Computed values

We ran r2SCAN meta-GGA on tetragonal MoGa (P4/nmm) and found that its 4d-projected local density of states at the Fermi level per eV per molybdenum atom is 0.70, its 4s-projected local density of states at the Fermi level per eV per gallium atom is 0.061 and its 4p-projected local density of states at the Fermi level per eV per gallium atom is 0.18.
We ran r2SCAN meta-GGA on trigonal La<sub>3</sub>Rh<sub>2</sub> (P-3m1) and found that its 5d-projected local density of states at the Fermi level per eV per lanthanum atom is 0.86, its 4f-projected local density of states at the Fermi level per eV per lanthanum atom is 0.074 and its 4d-projected local density of states at the Fermi level per eV per rhodium atom is 0.14.